Simulation summary

Crystal, Symmetry, System, Theory, Remark, Result
"initially bare amorphous HfO2, then with 2.5 HF per nm² added", -, "recoil ejection of OH from the surface, whole OH group kicked along the outward surface normal, 3 O–Hf bonds to the surface, group's O atom 1.76 Å below the topmost atom, 1.19 nm² cell, 0 K", PBEsol on r2SCAN geometries, not checked against measurements; a learned potential made the glass, single-point removal energy of neutral OH with no geometry optimization 6.50 eV
W, No. 223, nickel impurity atoms dissolved, r2SCAN, this method missed its lab check, "equilibrium interstitial diffusion activation energy Q, measured from its lowest-energy site 4.80 eV"
monolayer GaSe-type AlS on a polar monolayer of α-In2Se3-type Ga2S3, -, "1×1 on 1×1 cells, the polar layer strained to fit, the polar layer's dipole towards GaSe-type AlS, which lies on its fourfold side", optB86b-vdW, not checked against measurements, van der Waals gap (distance between facing atomic planes) 3.150 Å; vacuum-to-vacuum electrostatic potential step (top minus bottom) 1.463 V
SiGe (F-43m) with Cd on 3.12% of the Ge sites (7.3×10²⁰ cm⁻³), -, "ordered alloy, periodic array of neutral dopants, at the undoped r2SCAN lattice, no spin-orbit coupling", HSE06 on r2SCAN geometries, "not checked against measurements; unreliable, as the coarse k-mesh may polarize the carriers falsely; its carriers are neither clearly free nor bound", conduction band edge spin splitting (minority minus majority) 0.016 eV